First-principles data

Within HSEsol, tetragonal GeO4Zr [I41/a, tetragonal] is found to have a calculated E_gap of 5.88 eV. Within r2SCAN, CaFe2O4-type BaDy2O4 is found to have a rigidity modulus of 65 GPa and a Young's modulus of 166 GPa.